Compound  System  Functional  Remark  Result
OH-terminated amorphous HfO2 (6.7 OH nm⁻²)  reaction HfCl4 → HfCl3* + Cl* at a full inhibitor layer of butyl(dimethylamino)dimethylsilane (bound by SiMe2(nBu)(NMe2) + H* → SiC6H15* + C2H7N; 2.5 per nm²), less one molecule per cell,, 1.19 nm² supercell  r²SCAN+rVV10  an unconfirmed saddle; one patch of a glass that a learned potential made  length of the reacting Hf–O bond in the transition-state structure 3.20 angstrom; shorter reacting Cl-Hf distance at the transition state 2.62 angstrom; d_long(Cl-Hf) of the reacting pairs at the TS 3.91 angstrom
pristine Cu(111)  reaction [C2H3O2]* + HfCp(OMe)3 → OMe* + [C2H3O2]Hf(C5H5)(OMe)2* (HfCp(OMe)3 = (cyclopentadienyl)trimethoxohafnium) at a full inhibitor layer of acetic acid (bound by AcOH → C2H3O2* + ½ H2; 6.7 per nm²), less one molecule per cell,, 1.48 nm² supercell  r²SCAN+rVV10  -  shorter reacting Hf-O distance at the transition state 2.23 angstrom; d_long(Hf-O) of the reacting pairs at the TS 3.51 angstrom; length of the reacting O–Cu bond in the transition-state structure 1.89 angstrom